Calculated properties

We ran r²SCAN with HSE06 band edges on O vacancy in Sr4Nb2O9 (space group P63/m) (site 12i at 0.08 0.35 0.6, in the growth that favours it most) (remark: further charges may be stable) and found that its formation energy (charge +2, Fermi level at VBM) is -5.73 eV, its formation energy (charge +1, Fermi level at VBM) is -2.42 eV and its formation energy (charge 0, Fermi level at VBM) is 1.30 eV. When magnesium replacing yttrium (Mg_Y) in Y3BiO7 (space group P-1) (chemical potentials from equilibrium with the compound's decomposition products, position 2i, (x, y, z) = (0.46, 0.99, 0.25)) is calculated with r²SCAN with HSE06 band edges, the formation energy (charge +1, Fermi level at VBM) is 1.16 eV, the formation energy (charge 0, Fermi level at VBM) is 1.86 eV and the formation energy (charge -1, Fermi level at VBM) is 2.88 eV. When an antimony-on-gallium antisite (Sb_Ga) in ordered GaSb0.25As0.75 (space group P-43m) is calculated with r²SCAN+rVV10 with HSE06 band edges (remark: further charges may be stable), the (+2/+1) defect level above the top of the valence band is 0.32 eV, the (+2/+1) defect level below the bottom of the conduction band is 0.51 eV, the (+1/0) defect level above the top of the valence band is 0.59 eV and the donor ionization energy (+1/0) is 0.23 eV. We ran DD-RSH-CAM on beryllium replacing yttrium (Be_Y) in bixbyite Y2O3 (8a position with (x, y, z) = (0, 0, 0)) and found that its (+3/+2) defect level above the top of the valence band is 1.96 eV, its (+3/+2) defect level below the bottom of the conduction band is 5.09 eV, its acceptor ionization energy (0/−1) is 2.57 eV and its (0/−1) defect level below the bottom of the conduction band is 4.49 eV.